Calculated properties

Ir$_{4}$CoPtNi$_{2}$ [P$\bar{4}$m2, tetragonal], (2+2) SL; DFT (PBEsol); volume per atom: 13 Å³ per atom
HfZrCu2SnSiP2 [P-4m2], 2 + 2 superlattice; DFT (PBEsol); formation energy from the elements: -0.6 eV atom⁻¹
Co$_{3}$Al [Fm$\bar{3}$m, cubic]; RPA@PBEsol (remark: doubtful: it includes the strain energy of another functional's geometry); formation energy from the elements: -0.2 eV atom⁻¹
germanium diselenide (GeSe$_{2}$) [P4$_{2}$/nmc, tetragonal]; TASK; strong-absorption onset (α = 10 μm⁻¹): 3.296 eV; 589 nm reflectivity: 21.32 %; refractive index at 589 nm: 2.709; 589 nm extinction coefficient: 0.124; refractive index at 193 nm: 2.163; 193 nm extinction coefficient: 1.940; vs measured: GeSe2 (phase not stated): refractive index = 3.32 (at 589 nm, greatest principal value)
NbAsP [P2/c, monoclinic], (2+2) SL; PET-MAD-S 1.6 (machine-learned potential); incompressibility: 116 GPa
Hf6Ge2N [P-31m]; r2SCAN meta-GGA; formation energy from the elements: -0.5 eV atom⁻¹
ordered Al$_{0.5}$Ga$_{0.5}$N [P3m1, trigonal], (1+1) SL; r2SCAN meta-GGA; incompressibility: 205 GPa
Er$_{2}$Ir$_{3}$Ga [R$\bar{3}$m, rhombohedral]; HSE06 hybrid DFT; magnetization M: 1.0 Bohr magnetons per atom
PtPdNiGa [Pmmm]; HISS; theoretical energy gap: 0.0 eV
ordered Ga$_{0.5}$Al$_{0.5}$O [R$\bar{3}$m, rhombohedral]; DFT-LDA (remark: doubtful: it includes the strain energy of another functional's geometry); formation energy from the elements: -2.6 eV atom⁻¹
LaCoGeP [P4/nmm, tetragonal]; DFT (PBEsol); volume per atom: 19 Å³ per atom
ordered Hf$_{0.5}$Ti$_{0.5}$Ag [Pmm2, orthorhombic], (3+3) SL; r2SCAN meta-GGA; formation energy from the elements: -0.1 eV atom⁻¹
KRuO3 [Pm-3m]; DFT (PBEsol); average DOS within approximately ±0.4 eV of the Fermi level: 0.735 states/eV per atom
Hg2ZnCdS4 [Pm], 2 + 2 superlattice; PET-MAD-S 1.6 (machine-learned potential); volume per atom: 24 Å³ per atom
rock-salt zirconium nitride [Fm$\bar{3}$m, cubic]; DFT (PBEsol); isotropic Poisson ratio (VRH): 0.255; longitudinal acoustic velocity (polycrystalline average): 8.061 km s⁻¹; polycrystalline shear wave velocity: 4.620 km s⁻¹; Debye temperature Θ$_{D}$ from the average sound velocity: 671.0 K; vs measured: Poisson's ratio = 0.25, Debye temperature = 515 K (B1, calorimetric, computed per mole of metal atoms, not per mole of all atoms, low-temperature specific heat)
Nb$_{3}$Co [Pm$\bar{3}$n, cubic]; r2SCAN meta-GGA; formation energy from the elements: 0.0 eV atom⁻¹